Computed values

trigonal Zn₂Cu₂MgSr (P3̄m1) was studied in DFT-PBEsol, where its lowest optical phonon at the zone centre (negative if imaginary) equals 83.28 cm⁻¹.

monoclinic Mg₃LiTlO₄ (Cm) was studied in SevenNet-0+D3(BJ) (machine-learned potential), where its lowest optical phonon at the zone centre (negative if imaginary) equals -26.28 cm⁻¹.

Within DFT-r2SCAN, Sr5Te3SSe (Cm) is found to have a lowest optical phonon at the zone centre (negative if imaginary) of 55.70 cm⁻¹.

tetragonal NiGe (P4/nmm) (-3% biaxial strain in the (110) plane) was studied in rVV10, where its lowest optical phonon at the zone centre (negative if imaginary) equals 99.72 cm⁻¹.

Within rVV10, tetragonal GaIn₂F₅ (I4mm) is found to have a lowest optical phonon at the zone centre (negative if imaginary) of 38.39 cm⁻¹.

Within DFT-r2SCAN, InAl4Sb5 (I-4) is found to have a lowest optical phonon at the zone centre (negative if imaginary) of 69.17 cm⁻¹, a mean electronic relative permittivity of 10.91 and a long-wavelength refractive index (mean over directions) of 3.303.

trigonal Co₄Ni₃Ge₂ (P3̄m1) was studied in DFT-r2SCAN (remark: doubtful), where its lowest optical phonon at the zone centre (negative if imaginary) equals 104.5 cm⁻¹.

rhombohedral ordered Mg₀.₈Zn₀.₂Se (R3m) was studied in DFT-PBEsol, where its lowest optical phonon at the zone centre (negative if imaginary) equals 32.71 cm⁻¹, its mean electronic relative permittivity equals 5.233, its mean lattice thermal conductivity at 300 K equals 10.56 W/(m K), its lattice thermal conductivity across the c axis at 300 K equals 11.64 W/(m K), its mean lattice thermal conductivity at 300 K with a single isotope of each element equals 11.14 W/(m K) and its long-wavelength refractive index (mean over directions) equals 2.288.